DFT results

Compound; Space group; System; Functional; Computed smallest direct gap [eV]
tetragonal BeZnGe2As4; I-4, tetragonal; uniaxially strained by +1% along [110]; MN12-SX; 1.180
Na2Al2P2S; C2/m; -; B1WC; 3.135
orthorhombic ordered Rb0.75K0.25I; Cmmm, orthorhombic; biaxial ε_∥ = -3%, (001) plane; rVV10; 3.437
Pb2CdSn2S5; R-3m; -; r2SCAN+SOC; 0.235